Calculated properties

Y6PtIn2 [P-62m], Ta substituting for Y (14-fold site), 1 in 18
functional: r²SCAN
unit cell dimension a: 8.594 Å
lattice constant c: 3.914 Å
average of the 2 shortest interatomic distances from the doping site: 2.554 Å
ΔV$_{atom}$/V$_{atom}$: -1.748 %

Sr$_3$CoZnO$_6$ [R-3c, #167]
functional: PBEsol+DMFT
highest long-lived on-site d-electron moment in the paramagnetic (PM) phase: 1.021 μB
largest instantaneous d-shell moment m$_{inst}$: 1.558 μB

Hf3Ti2In [Cmmm], (010) surface, 13.2 Å film
functional: r²SCAN
average distance from each atom to its closest neighbor: 2.967 Å
film thickness (nucleus to nucleus): 11.02 Å
shortest interatomic distance: 2.918 Å

BaPdSnSi2 [I4mm], neutral Si-on-Sn antisite, 25-atom cell
functional: r²SCAN
D(E) averaged from about 0.4 eV below to about 0.4 eV above E$_F$: 0.337 states/eV per atom

Hf$_2$ScRh$_2$In$_3$ [Ama2, #40]
functional: PET-OMat-S (machine-learned potential)
formation enthalpy: -0.60 eV/atom

In$_3$Al$_2$N$_4$As [R3m, #160], (11-20) face, 7.0 Å slab
functional: PBEsol
specific surface energy: 0.96 J/m²

Pb$_6$SeTe$_5$ [Pmmm, #47]
functional: LDA
calculated largest E$_g$ near the Fermi energy: 0.487 eV
calculated occupied-unoccupied gap: 0.487 eV

CdI2-type SiS$_2$, sheet, 2-layer stack
functional: r2SCAN+rVV10
effective mass of electrons: 0.28 m₀